Computed values

r2SCAN+SOC predicts that Na2Ge3P3 (C2/m) has a valence-band spin splitting Δv of 0.00 meV, a valence-band spin-splitting coefficient α of 0.00 eV Å, an energy separation of the spin-split conduction bands of 0.00 meV and a conduction-band spin-splitting coefficient α of 0.00 eV Å.

r2SCAN+rVV10 predicts that C16H4AgCl4N8 (I41/a) has a silver electric field gradient (Vzz) of 5.27 ×10²¹ V/m², an EFG asymmetry parameter η at the Ag site of 0.00, a hydrogen electric field gradient (Vzz) of 2.70 ×10²¹ V/m², an EFG asymmetry parameter η at the H site of 0.09, a H quadrupolar coupling constant CQ (absolute value) of 0.187 MHz and a highest ν_NQR(H) of 0.144 MHz.

r2SCAN+rVV10 gives BaMgBiSb (I4/mmm) a perceptual lightness L* of 57, an a* value of -2, a CIE b* of -12 and a chroma C* of 12.

r2SCAN+rVV10 gives Ba1 Cu1 Er1 Se1 Te2 (Cmcm) an energy spacing of the two uppermost valence bands of 0.04 eV.